First-principles data

| Compound | Space group | System | Method | Vibrational energy ħω of Br in the fixed host (lowest of three modes) [meV] | Vibrational energy ħω of Br in the fixed host (middle of three modes) [meV] | Vibrational energy ħω of Br in the fixed host (highest of three modes) [meV] |
|---|---|---|---|---|---|---|
| tetragonal titanium nitride (Ti2N) | P4_2/mnm | Br(i) defect, another low-energy site, Br takes the site of one N and kicks it out, Br with 6 Ti neighbors and 0.04 Å from the nearest ideal N site, host N off-lattice | r2SCAN | 31 | 36 | 37 |